## β-Ga$_{2}$Se$_{3}$, neutral selenium vacancy (VSe) (site 3 of 3), in the selenium-rich limit, using a cell of 30 atoms
DFT-PBE results
formation enthalpy: 2.47 eV

## hexagonal zirconium nitride ZrN (P6$_{3}$/mmc), neutral nitrogen vacancy (VN), in the zirconium-rich limit, using a cell of 36 atoms
DFT (LDA) results
remark: doubtful: it includes the strain energy of another functional's geometry
formation enthalpy: -0.20 eV

## tetragonal rutile VO$_{2}$, (001) surface, film 5.6 angstroms in thickness
PET-OMat-S (machine-learned potential) results
surface energy per unit area: 1.23 J/m^2

## cubic scandium gold tin germanide Sc$_{4}$Au$_{4}$Sn$_{3}$Ge (P-43m)
DFT-PBEsol results
polycrystalline shear modulus in the Voigt-Reuss-Hill approximation: 48.71 GPa
VRH-averaged elastic modulus E: 126.2 GPa
highest zone-center phonon frequency of the computed cell: 243.2 1/cm
enthalpy of mixing ΔH$_{mix}$ from the F-43m end members ScAuSn and ScAuGe: 9.252 meV atom⁻¹
ν (Hill average): 0.295
longitudinal sound speed in the polycrystalline material: 4.321 km s⁻¹

## Sn$_{2}$Ge$_{2}$H, isolated sheet, Br-terminated in place of the outermost H
DFT-HSE06 results
electron affinity χ: 5.46 eV

## monoclinic lithium silver chloride LiAg$_{3}$Cl$_{4}$ (C2/m), (100) surface, film 19.1 angstroms in thickness
PET-OMat-S+D3(BJ) (machine-learned potential) results
surface energy per unit area: 0.50 J/m^2

## tetragonal Ti-Ta-Ru-Co compound TiTaRuCo (P4mm), (110) surface, film 8.6 angstroms in thickness
DFT-PBEsol results
computed band gap E$_{g}$: 0.00 eV

## Ir₆NbScB (F4̄3m, No. 216)
DFT-PBE results
lattice parameter along the a axis: 8.039 Å